DFT results

Calculations on ordered In0.25Ga0.75P in P-4m2 with r2SCAN+rVV10 (remark: doubtful: it includes the strain energy of another functional's geometry) yield a ΔE_f of -0.45 eV atom⁻¹. Calculations on Pt4BSi in C2/m with r2SCAN-L (remark: doubtful: it includes the strain energy of another functional's geometry) yield a ΔE_f of -0.39 eV atom⁻¹. With r²SCAN, we obtain for NaAg2AlBr6 in Fm-3m a ΔE_f of -0.85 eV atom⁻¹. Calculations on AuPbSeF in P4/nmm with HSE06 (remark: doubtful: it includes the strain energy of another functional's geometry) yield a ΔE_f of -0.96 eV atom⁻¹.